First-principles data

Compound & Space group & System & Functional & Remark & Result \\
\hline
α-quartz SiO2 & P3221 & F on O's site next to P on Si's site, charge +1, spin 1/2, about C1 symmetry, nucleus: O with 1 P at 1.55 Å and 1 Si at 1.68 Å, 1.55 Å from the atom with the most spin & r2SCAN on HSE06 geometries & this charge is never the stable one & C_Q(¹⁷O) -6.49 MHz; N↑ − N↓ in the atom's Voronoi cell 0.103 electrons \\
InGaZnO4 & P2/m & Al on Zn's site next to N on O's site, Ga and Zn ordered in rows, charge +1, spin 1/2, on the O site with 2 Ga and 2 Zn at a mean 2.03 Å, about Cs symmetry, nucleus: O with 2 Ga at 1.89 to 2.17 Å and 2 Zn at 1.96 to 1.99 Å, 2.81 Å from the atom with the most spin, mean of 2 alike & PBEsol on HSE06 geometries & the sign means little, as η is near 1 & C_Q(¹⁷O) 2.55 MHz \\